Simulation summary

At the GGA-PBEsol level, ordered Ga<sub>0.625</sub>Al<sub>0.375</sub>P<sub>0.125</sub>Sb<sub>0.875</sub> (space group No. 25) shows an E<sub>f</sub> of -0.1 eV per atom. At the PET-OMat-S (machine-learned potential) level, MgPdBN (space group No. 129) shows an E<sub>f</sub> of -0.6 eV per atom. According to optB88-vdW, NaYSSe (space group No. 160) (remark: doubtful: it includes the strain energy of another functional's geometry) has an E<sub>f</sub> of -2.0 eV per atom. In experiments on PuAl2 (Fd-3m), the formation enthalpy is -141.9 kJ/mol. According to rMS-RPBEl, PuAl2 (space group P6/mmm) (remark: not the ground state) has an E<sub>f</sub> of -0.4 eV per atom. At the HSE06 hybrid DFT level, Ag<sub>8</sub>Pd (space group No. 164) (remark: doubtful: it includes the strain energy of another functional's geometry) shows an E<sub>f</sub> of 0.0 eV per atom. According to GGA-PBEsol, SbAlPAs (space group No. 8) has an E<sub>f</sub> of -0.1 eV per atom. According to WC, Y<sub>3</sub>AuZn<sub>2</sub>Al<sub>3</sub> (space group No. 189) (remark: doubtful: it includes the strain energy of another functional's geometry) has an E<sub>f</sub> of -0.6 eV per atom. According to r2SCAN-L, Pd<sub>3</sub>Al (space group No. 139) has an E<sub>f</sub> of -0.6 eV per atom. At the DFT-LDA level, ordered TiSe<sub>1.2</sub>Te<sub>0.8</sub> (space group No. 164) (remark: doubtful: it includes the strain energy of another functional's geometry) shows an E<sub>f</sub> of -1.0 eV per atom. According to r2SCAN meta-GGA, Ti<sub>2</sub>TaCr (space group No. 123) has an E<sub>f</sub> of 0.2 eV per atom. At the MACE-MPA-0 (machine-learned potential) level, ordered GeS<sub>0.2</sub>Te<sub>0.8</sub> (space group No. 44) shows an E<sub>f</sub> of -0.1 eV per atom. According to WC, ordered Cd<sub>0.2</sub>Hg<sub>0.6</sub>Zn<sub>0.2</sub>Se (space group No. 44) (remark: doubtful: it includes the strain energy of another functional's geometry) has an E<sub>f</sub> of -0.4 eV per atom. According to GGA-PBEsol, Mn<sub>2</sub>Mg<sub>5</sub>Ga (space group No. 55) has an E<sub>f</sub> of 0.2 eV per atom. At the DFT-LDA level, ordered MoS<sub>0.5</sub>Se<sub>1.25</sub>Te<sub>0.25</sub> (space group No. 156) shows an E<sub>f</sub> of -0.7 eV per atom. At the GGA-PBEsol level, Hf3ZrC2S2 (space group P-6m2) (P-6m2 order with 15% unlike pairs) shows an E<sub>f</sub> of -1.5 eV per atom. At the WC level, SrMg<sub>2</sub>InGe (space group No. 107) (remark: doubtful: it includes the strain energy of another functional's geometry) shows an E<sub>f</sub> of -0.5 eV per atom. According to r2SCAN meta-GGA, TiPdGe (space group No. 187) has an E<sub>f</sub> of -0.7 eV per atom. According to MACE-MPA-0 (machine-learned potential), TiSn<sub>3</sub>S<sub>8</sub> (space group No. 166) has an E<sub>f</sub> of -0.6 eV per atom. According to HSE06 hybrid DFT, Ag<sub>5</sub>Pt<sub>5</sub>Sn<sub>2</sub> (space group No. 47) (remark: doubtful: it includes the strain energy of another functional's geometry) has an E<sub>f</sub> of -0.2 eV per atom. At the r2SCAN meta-GGA level, BaPd2Ga (space group Pmmn) shows an E<sub>f</sub> of -0.7 eV per atom. At the r2SCAN-L level, ZrTi5AlAs2 (space group Amm2) (remark: doubtful: it includes the strain energy of another functional's geometry) shows an E<sub>f</sub> of -0.6 eV per atom. At the PBEsol+D3(BJ) level, ordered Cd<sub>0.125</sub>Zn<sub>0.875</sub>S<sub>0.875</sub>Se<sub>0.125</sub> (space group No. 156) shows an E<sub>f</sub> of -0.8 eV per atom. At the MS-PBEl level, SnMoSSe<sub>3</sub> (space group No. 6) (remark: doubtful: it includes the strain energy of another functional's geometry) shows an E<sub>f</sub> of -0.3 eV per atom. According to MACE-MPA-0 (machine-learned potential), K<sub>5</sub>AuAs<sub>2</sub> (space group No. 166) has an E<sub>f</sub> of -0.4 eV per atom.